DFT results

Compound, Space group, System, Functional, Remark, Result
trigonal WNbS3Se, #156, -, PBE+D3(BJ), doubtful, density of states within about 0.4 eV of the Fermi level 0.386 states/eV per atom
cubic BiAg3, #221, "lead substituting for bismuth, 1 out of 8", GGA-PBEsol, -, density of states within about 0.4 eV of the Fermi level 0.284 states/eV per atom
monoclinic SnGe5, #12, -, GGA-PBEsol, -, density of states within about 0.4 eV of the Fermi level 0.080 states/eV per atom
WN, P63mc, "neutral B interstitial, 36-atom cell", r2SCAN+rVV10, -, density of states within about 0.4 eV of the Fermi level 0.530 states/eV per atom
cubic cadmium oxide (CdO), #225, -, DFT-LDA, -, density of states within about 0.4 eV of the Fermi level 0.058 states/eV per atom
orthorhombic MoW2N3, #38, "neutral tungsten vacancy (site 2 of 2), 30 atoms per supercell", DFT-LDA, "doubtful: the average over energy may be far from the value at the Fermi level itself, and can even change the other way", density of states within about 0.4 eV of the Fermi level 0.454 states/eV per atom
orthorhombic SnAlCuO4, #74, "neutral interstitial copper, 28 atoms per supercell", GGA-PBE, doubtful, density of states within about 0.4 eV of the Fermi level 0.207 states/eV per atom; spin polarisation near the Fermi level -47.27 %
HfTiN, Cmmm, -, GGA-PBE, -, density of states within about 0.4 eV of the Fermi level 0.488 states/eV per atom